First-principles data

Si2N2O [Cmc21], Co on Si's site, charge -1, spin 2, about C1 symmetry, nucleus: Co with 1 O at 1.79 Å and 3 N at 1.88 Å, part of the defect and with the most spin | r2SCAN on HSE06 geometries | N↑ − N↓ in the atom's Voronoi cell 2.939 electrons
AlN, complex of Ca incorporated on the Al sublattice and Ga incorporated on the Al sublattice, charge 0, spin 1/2, about C1 symmetry, nucleus: Ca with 5 N at 2.18 to 2.92 Å, part of the defect, 2.22 Å from the atom with the most spin | r2SCAN on HSE06 geometries (remark: the isotropic part lacks core polarization) | isotropic ⁴³Ca hyperfine coupling a -5.54 MHz | anisotropic ⁴³Ca hyperfine constant b (A∥ = a + 2b) -8.11 MHz
an extra Bi atom in amorphous La2O3, charge +5, mean over cells' lowest sites | DFT-r2SCAN (remark: a learned potential made the glass; charge or spin leaves the guest in some cells) | QB(Bi) 2.22 e | net spin moment 0.0 μ_B
amorphous phase of In-Ga-Zn-O with 1:4:1 cation stoichiometry, O atom (bonded to 1 In, 1 Ga and 1 Zn at 1.83 to 2.05 Å), quenched, defect-free, sample ID 5 | LAK on r2SCAN geometries (remark: such values missed their lab check; a learned potential made the glass) | NQCC C_Q for ¹⁷O 3.64 MHz